Simulation summary

Within DFT-PBEsol, a Nb_W center in a sheet of WTe₂ (doped with 12.5% niobium) is found to have a geometric thickness (center to center of the outermost atoms) of 4.202 angstrom, an average distance from the dopant site to its 8 nearest neighbors of 2.815 angstrom and an areal strain based on area per atom of -0.038 %. A neutral Sb_Bi center (next to 3 Se and 3 Te) in a sheet of BiSbSeTe₂ (20 atoms per supercell) was studied in DFT-PBE, where its geometric thickness (center to center of the outermost atoms) equals 7.343 angstrom, its average outward relaxation of the first-neighbor shell around the defect equals -0.066 angstrom and its maximum change in position of a host atom equals 0.111 angstrom. Within DFT-PBE, a neutral V_Te center in a sheet of MoSTe (36 atoms per supercell) is found to have a geometric thickness (center to center of the outermost atoms) of 3.552 angstrom, an average outward relaxation of the first-neighbor shell around the defect of -0.052 angstrom and a maximum change in position of a host atom of 0.149 angstrom. Within DFT-r2SCAN, a neutral V_Se center in a sheet of Al₄TeSeS₂ (32 atoms per supercell) is found to have a geometric thickness (center to center of the outermost atoms) of 5.168 angstrom, an average outward relaxation of the first-neighbor shell around the defect of -0.222 angstrom and a maximum change in position of a host atom of 0.292 angstrom. A neutral N vacancy in a sheet of Al2BN3 (24-atom cell) was studied in DFT-PBEsol, where its geometric thickness (center to center of the outermost atoms) equals 0.000 angstrom and its maximum change in position of a host atom equals 0.175 angstrom. Within DFT-PBE, a neutral S vacancy in a sheet of GeSSe (36-atom cell) is found to have a geometric thickness (center to center of the outermost atoms) of 3.042 angstrom, an average outward relaxation of the first-neighbor shell around the defect of 0.317 angstrom and a maximum change in position of a host atom of 0.321 angstrom. Within DFT-PBEsol, a neutral V_Te center (6-fold site) in a sheet of SnSb₂Te₄ (28 atoms per supercell) is found to have a geometric thickness (center to center of the outermost atoms) of 10.91 angstrom, an average outward relaxation of the first-neighbor shell around the defect of -0.145 angstrom and a maximum change in position of a host atom of 0.310 angstrom. A Sb_Se center (next to 2 Pt and 1 Zr) in a sheet of ZrPt₂Se₃Te₃ (doped with 16.7% antimony) was studied in DFT-r2SCAN, where its geometric thickness (center to center of the outermost atoms) equals 3.591 angstrom, its average distance from the dopant site to its 3 nearest neighbors equals 2.783 angstrom and its areal strain based on area per atom equals -1.568 %. Within DFT-PBEsol, a N_C center in a sheet of Nb₂CS₂ (doped with 14.3% nitrogen) is found to have a geometric thickness (center to center of the outermost atoms) of 5.639 angstrom, an average distance from the dopant site to its 6 nearest neighbors of 2.234 angstrom and an areal strain based on area per atom of 0.251 %. Within DFT-PBE, a Bi_Te center in a sheet of ZrSeTe (doped with 25% bismuth, biaxially strained in-plane by -2%) is found to have a geometric thickness (center to center of the outermost atoms) of 3.734 angstrom, an average distance from the dopant site to its 3 nearest neighbors of 3.121 angstrom and an areal strain based on area per atom of 0.000 %. A neutral V_Se center (next to 2 Ta and 1 Zr) in a sheet of HfZrTaSe₆ (27 atoms per supercell) was studied in DFT-PBEsol, where its geometric thickness (center to center of the outermost atoms) equals 3.429 angstrom, its average outward relaxation of the first-neighbor shell around the defect equals 0.398 angstrom and its maximum change in position of a host atom equals 0.490 angstrom. A Se_Te center (next to 1 La and 4 Lu) in a sheet of LuLaTe₆ (doped with 8.33% selenium, biaxially strained in-plane by +2.4%) was studied in DFT-PBEsol, where its geometric thickness (center to center of the outermost atoms) equals 8.946 angstrom, its average distance from the dopant site to its 5 nearest neighbors equals 3.193 angstrom and its areal strain based on area per atom equals 0.000 %.